Simulation summary

formula & functional & remark & refractive index n at λ = 1550 nm \\
\hline
glassy As40Te60 & r2SCAN with HSE06's shift & a learned potential made the glass & 4.500 \\